Simulation summary

formula & space group & case & functional & remark & result \\
\hline
C4Hf2SiTi & P3m1 & P3m1 ordering, 30% unlike pairs & PET-OMat-S (machine-learned potential) & - & volume per atom 14.0 Å3/atom \\
Ca2InO6W & Fm-3m & - & DFT-r2SCAN & - & lattice constant a 8.067 angstrom; density ρ 6.008 g/cm3; mean nearest-neighbour distance 2.140 angstrom; minimum first-shell distance around O 1.944 angstrom; distance from oxygen to the furthest atom in its first coordination sphere 2.089 angstrom \\
CuInO6Sn2 & R3 & - & MVS & - & average DOS within approximately ±0.2 eV of the Fermi level 0.720 states/eV per atom \\
AgF5Rb2 & P4/mmm & -1.5% axial strain in the [100] direction & DFT-PBEsol & - & calculated band gap Eg 0.00 eV \\
CuMg2Ni & Fm-3m & - & DFT-HSE06 & - & volume per atom 14.7 Å3/atom \\
Br2CsH & I4/mcm & - & SG4 & - & volume per atom 34.9 Å3/atom \\
Li2ReCl6 & P-31m & - & PBEsol+SOC & not the ground state & max. atomic spin moment ms 2.199 μ_B; magnitude of the largest atomic orbital magnetic moment 0.079 μ_B \\
C2H4Sb4 & Cc & external pressure of 1.5 GPa & evGW0@r2SCAN & - & calculated band gap Eg 0.67 eV \\
HfZn7 & Fm-3m & - & WC & - & average DOS within approximately ±0.2 eV of the Fermi level 0.631 states/eV per atom \\
Ga2NdSb & P4/mmm & - & r2SCAN+SOC & - & calculated band gap Eg 0.00 eV \\
Sc3Se2Te2 & C2/m & - & PET-OMat-S (machine-learned potential) & - & lowest optical phonon frequency at Γ (imaginary shown as negative) 66.68 cm⁻¹ \\
BiKSr & P4/nmm & - & DFT-r2SCAN & - & absorption edge at α = 10 μm⁻¹ 2.029 eV; reflectance (589 nm) 29.36 %; index of refraction at 589 nm 3.267; extinction coefficient at 589 nm 0.543; index of refraction at 193 nm 1.089; extinction coefficient at 193 nm 0.968 \\
C4Cl6 & C2/m & external pressure of 3 GPa & r2SCAN+D3(BJ) & doubtful & orientationally averaged effective hole mass (harmonic average) 1.446 m_0 \\
InSc2Zn5 & Amm2 & - & MACE-MPA-0 (machine-learned potential) & without LO-TO splitting & ω_max(Γ) 199 cm⁻¹ \\
MnS4Y2 & Fd-3m & - & DFT-PBEsol & - & transverse acoustic velocity vT in polycrystalline form 2.573 km/s; Debye temperature from elastic constants 301.2 K \\
Al4Cu3Rh & P4/mmm & - & optB88-vdW & - & average DOS within approximately ±0.2 eV of the Fermi level 0.341 states/eV per atom \\
FeIr8 & I4/mmm & +1% equibiaxial strain in (001) & DFT-PBEsol & - & average DOS within approximately ±0.2 eV of the Fermi level 0.949 states/eV per atom; spin polarization near the Fermi level 10.04 %; max. atomic spin moment ms 2.155 μ_B; E(ε) − E(0) 5.260 meV atom⁻¹; average in-plane stress (tensile positive) 5.944 GPa \\
AgIn2MnTe4 & I-42m & -1.5% equibiaxial strain in (001) & DFT-PBEsol & - & average DOS within approximately ±0.2 eV of the Fermi level 0.357 states/eV per atom; spin polarization near the Fermi level -78.36 %; max. atomic spin moment ms 3.899 μ_B; E(ε) − E(0) 1.382 meV atom⁻¹; average in-plane stress (tensile positive) -0.466 GPa \\
BaIr2Ga5 & Immm & - & optPBE-vdW & - & volume per atom 20.7 Å3/atom \\
B19 MoPt & - & - & PET-MAD-S 1.6 (machine-learned potential) & - & volume per atom 15.1 Å3/atom \\
LaY2O4I & P4/mmm & - & DFT-PBEsol & - & volume per atom 18.5 Å3/atom \\
Ni3PdSn3 & Cm & - & HSE12s & - & calculated band gap Eg 0.00 eV \\
CrO6Sr2Ta & P4/mbm & non-spin-polarized & LAK & doubtful: it includes the strain energy of another functional's geometry & total energy with respect to the ferromagnetically initialized calculation 2108 meV per Cr atom \\
C22H12N2O2S & P-1 & external pressure of 4 GPa & optB88-vdW & - & orientationally averaged effective hole mass (harmonic average) 2.939 m_0 \\